derived from HSE06, and from the study of self-trapping (r2SCAN+rVV10, with the carrier's self-interaction removed) predicts that (NH4)2Cd(NH3)2(C2O4)Cl2 in #2 has a calculated band gap Eg less the depth of the STH state of 1.50 eV.